vdW-DF-cx predicts that a (100)-oriented matlockite-type BaFCl surface (6.6 Å film) has a calculated band gap of 5.39 eV.